## Co2Pt (Cmcm), spins up-up-down-down
WC results
magnetization M: 0.00 μB per atom